DFT results

compound; theory; reactant Bi-N distance to the leaving group [Å]; sum of Wiberg-Mayer bond orders to the leaving ligand; relaxed stretching force constant of the bond being broken [N/m]; Q_Bader(L), L = leaving ligand, reactant geometry [e]; vertical electronic dissociation energy (unrelaxed fragments) [kJ/mol]
gas-phase reaction BiMe2(NCO) → BiMe2 + NCO; PBE0-D3(BJ); 2.156; 0.68; 198; -0.65; 330